formula & system & functional & remark & shortest interfacial Cl–Sc bond, adsorbate Cl to surface Sc [Å] & aluminum–carbon bond length in the adsorbate [Å] & aluminum–chlorine bond length in the adsorbate [Å] \\
\hline
Al(CH₃)₂Cl_ad on the Al₃Sc(111) facet terminated by both Al and Sc and already bearing N(CH₃)₂ at a surface density of 4.3 nm⁻² & 1.16 nm² surface supercell & rev-vdW-DF2 & the surface itself rearranges; the layer rearranges into a higher form than its reference, and a lower one may exist; an adsorbed state may be short-lived & 2.66 & 1.98 & 2.27 \\